O at the P position paired with Mg at the Ga position in gallium(III) phosphide (GaP) (charge -1, spin 1/2, about Cs symmetry, nucleus: P with 4 Ga at 2.35 to 2.36 Å, 5.95 Å from the atom with the most spin, mean of 2 alike) was studied in hybrid DFT (HSE06), where its integrated spin magnetization in the atom's Voronoi volume equals 0.019 electrons, its s-orbital spin population in the atom's PAW sphere equals 0.003 electrons and its l = 1 component of the spin population in the atom's PAW sphere equals 0.008 electrons.
Within DFT (LDA), layered hexagonal (held flat) AlN with Zn on 16.7% of the cation sites and Zr on 16.7% of the cation sites (clamped to the wurtzite phase's (0001) plane at -2% biaxial strain, one quasi-random Al32Zn8Zr8N48 cell) (remark: not checked against measurements) is found to have a ΔE relative to the wurtzite film of 420.1 meV per formula unit.
A freestanding 1.68-nm-thick (100)-oriented thin film of platinum silicide (PtSi) [Pnma] (atomic layers: 24, termination: Si on Pt (both faces), unrelaxed first interlayer spacing: 0.96 Å, temperature: 300 K, current direction: [001]) was studied in PBEsol on rescaled r²SCAN geometries (remark: not checked against measurements), where its ballistic-limit G/W equals 8.08 G₀/nm, its G$_{ballistic}$/A equals 0.373 ×10¹⁵ S/m², its (G$_{bal}$/A)/(G$_{bal}$/A)_bulk equals 0.938 and its σ/σ$_{bulk}$ (same constant τ) equals 0.696.
dicobalt hexacarbonyl tert-butylacetylene adsorbed on bare GaN(10-10) (molecularly adsorbed at 0.55 per nm²) was studied in rev-vdW-DF2//r²SCAN+rVV10 (remark: not checked against measurements; at best metastable, as a reacted form is lower in r2SCAN+rVV10), where its ΔE$_{ads}$ (negative means binding) equals -3.57 eV.
Within hybrid DFT (HSE06), P at the Si position paired with P at the Si position in α-quartz silicon dioxide [P3$_2$21] (net magnetization 0 μB (q = +2), 1 μB (q = +1)) (remark: one charge is never the lowest (negative U); the pair isn't bound at some charges) is found to have a charge-state transition level (2+/+) referenced to the VBM of 4.76 eV and a charge-state transition level (2+/+) under the CBM of 3.06 eV.
the reaction Rh(acac)(cod)* + O* → Rh(cyclo[CH2CH2CHCHCH2CHCHCH])(acac)* + OH* on Rh(111) precovered with 7.6 O per nm² (1.57 nm² cell, acac: acetylacetonate, cod: 1,5-cyclooctadiene) was studied in optB88-vdW//rev-vdW-DF2 (remark: the same calculation in rev-vdW-DF2 missed its lab check on clean surfaces' barriers; the layer rearranges into a higher form than its reference, and a lower one may exist; the layer has a lower arrangement that the search missed; the search may have missed a lower arrangement of the layer), where its E$_a$ relative to separately adsorbed reactants equals 1.91 eV.
palladium monosilicide (PdSi) [Pnma] (MnP prototype, b < a < c setting, [100] tensile loading, other stresses relaxed to zero) was studied in DFT (r2SCAN) (remark: this method missed its lab check; in r2SCAN an instability sets in before the peak), where its ideal tensile strength (first maximum of the true stress) equals 14.7 GPa and its ratio of theoretical strength to Young's modulus (σ$_{th}$/E) equals 0.083.
Within DFT (r2SCAN), a Zn atom (bonded to 4 O at 1.95 to 2.06 Å) in amorphous In-Zn oxide (In:Zn = 1:5) (defect-free, quenched sample 6) (remark: such values missed their lab check; a learned potential made the glass) is found to have a ⁶⁷Zn C_Q of 21.9 MHz and a quadrupolar asymmetry parameter η$_Q$ of 0.26.